optPBE-vdW run on NaAuSe2 in #12 finished: mean density of states in a window of roughly ±0.2 eV centred on EF = 0.141 states/eV per atom
SG4 run on Ag5Ga2 in P-1 finished: mean density of states in a window of roughly ±0.2 eV centred on EF = 0.269 states/eV per atom